Calculated properties

When the CaNb<sub>2</sub>O<sub>4</sub>(100)/AlAs(110) heterojunction is calculated with r2SCAN+rVV10 with HSE06 band edges, the VBO (CaNb<sub>2</sub>O<sub>4</sub> − AlAs) is 1.14 eV and the CBO (CaNb<sub>2</sub>O<sub>4</sub> − AlAs) is 1.25 eV.